## Fe2Pd6B (Fm-3m), neutral Fe vacancy
r2SCAN results
vacancy-induced change in total magnetic moment: 4.17 Bohr magnetons

## SrGd2HfO6 (Cmc21)
HSE06 results
calculated direct band gap: 4.83 eV
calculated band gap including spin-orbit coupling: 4.78 eV